At the r2SCAN+rVV10 level, Rb2AgAsS4 (P-1) shows a Rb phonon band center of 70 cm⁻¹, an Ag phonon band center of 71 cm⁻¹, an As phonon band center of 222 cm⁻¹ and a S phonon band center of 218 cm⁻¹.